DFT results

With GGA-PBEsol, we obtain for the neutral V_O defect (site 2 of 5) in Sc2AlNbO7 (Cm) (pure-element reservoirs, 33-atom supercell) a formation energy of 6.3 eV.

With GGA-PBEsol, we obtain for the (100) Ga4Al2AsSb5 surface (C2) (19.2 Å thin film) a surface energy of 0.6 J/m2.

With GGA-PBEsol, we obtain for Co3Zn (R-3m) a density of states within about 0.2 eV of the Fermi level of 1.030 states/eV per atom, a mean Fermi velocity of 2.851 10⁵ m/s, a spin polarisation near the Fermi level of -59.97 % and a largest spin moment on one atom of 1.629 μB.

With HSE06, we obtain for the Cd_Pd defect in RhPdGa (I4mm) (1 of 9 replaced) a substitution energy of 0.4 eV.

With HSE06, we obtain for the Rb_Cs defect in Cs2VCl4Br2 (I4/mmm) (1 of 8 replaced) a density of states within about 0.4 eV of the Fermi level of 0.000 states/eV per atom, a net spin moment of the cell of 4 μB and a largest spin moment on one atom of 1.010 μB.

Calculations on ScAl2Si2 (P-3m1) with HSE06 (remark: doubtful: it includes the strain energy of another functional's geometry) yield a formation energy of -0.3 eV/atom.

Calculations on BaSrSn3O8 (Cm) with rigid-ion Morse (force field) yield a shear modulus (Hill average) of 36.69 GPa, a Young's modulus (Hill average) of 97.05 GPa, a highest zone-centre vibration of the computed cell of 745.1 cm⁻¹, a Poisson's ratio (Hill average) of 0.323, a longitudinal speed of sound in a polycrystal of 4.942 km/s and a transverse speed of sound in a polycrystal of 2.529 km/s.

Calculations on CrHg5O6 (C2/c) with GGA-PBEsol yield a calculated widest gap near the Fermi level of 0.951 eV and a calculated gap between filled and empty levels of 0.951 eV.

Calculations on SrBi2O6 (P-31m) with TASK yield a median energy of the optical transitions of 8.118 eV.

With LDA, we obtain for the (100) Hf2Sn surface (I4/mcm) (13.6 Å thin film) (remark: doubtful: it includes the strain energy of another functional's geometry) a surface energy of 2.2 J/m2.

With PBEsol+D3(BJ), we obtain for GaAlS2Se (Cm) a hole mass (harmonic mean over directions) of 1.040 m_e.

Calculations on the neutral Al_As defect (site 1 of 3) in Al7P2As3Sb2 (R3m) (pure-element reservoirs, 56-atom supercell) with optB86b-vdW (remark: doubtful: it includes the strain energy of another functional's geometry) yield a formation energy of 3.2 eV.

With HSE06, we obtain for the (010) surface of Sr2CeIrO6 (P21/c) (5.8 Å film) a largest spin moment on one atom of 0.441 μB.

Calculations on NiCuS4 (C2/c) with r²SCAN yield a calculated band gap of 0.0 eV.

With r²SCAN, we obtain for a neutral Au-on-Zn antisite in Ni2AuZn (P4/mmm) (32-atom cell, from the pure elements) a formation energy of 1.2 eV.

Calculations on NiMn (P2/m) with HSE06 yield a density of states within about 0.4 eV of the Fermi level of 0.333 states/eV per atom, a spin polarisation near the Fermi level of -36.36 % and a largest spin moment on one atom of 3.804 μB.

With HISS, we obtain for the (100) V3Cu surface (Cmmm) (9.2 Å thin film) a calculated band gap of 0.0 eV.

Calculations on ordered AlP0.5As0.5 (P21/m) with GGA-PBEsol yield a hole mass (harmonic mean over directions) of 0.244 m_e.

With r2SCAN+rVV10+SOC, we obtain for Ga4N3As (Pm) a density of states within about 0.4 eV of the Fermi level of 0.041 states/eV per atom.

Calculations on the (010) LaCoC2 surface (Cc) (13.5 Å thin film) with r2SCAN+rVV10 yield an ionization energy of 2.9 eV.

With rMS-RPBEl, we obtain for the (010) surface of GaAl3BAs5 (Imm2) (7.7 Å film) an electron affinity of 4.3 eV.

Calculations on HgAsP (P3m1) with HISS yield a density of states within about 0.2 eV of the Fermi level of 0.064 states/eV per atom.

Calculations on the (110) OsRuP4 surface (P2/m) (10.1 Å thin film) with HSEsol+SOC yield a work function of 5.0 eV.

Calculations on IrAl3 (P42/mnm) with MACE-MPA-0 (machine-learned potential) yield a formation energy of -0.6 eV/atom.